According to HSE06 ΔSCF on r2SCAN geometries, an O atom (neighbours Zn at 1.95 Å (which has 4 O), Zn at 1.97 Å (5 O), Zn at 1.98 Å (3 O), In at 2.21 Å (4 O); 2.68 Å from the defect) at interstitial H (charge -1; as H on metal; nearest metals Zn at 1.6 Å, In at 2.0 Å, Zn at 2.8 Å, Zn at 3.5 Å and Zn at 3.6 Å) in a-In–Ga–Zn–O with cation ratio In:Ga:Zn = 2:1:2 (remark: not checked against measurements; a learned potential made the glass; usually not the lowest form at this charge; without the cell's charged background, about 0.2 eV higher per unit of positive charge) has a XPS chemical shift ΔEb of the O 1s level relative to its mean in the defect-free film of -0.78 eV.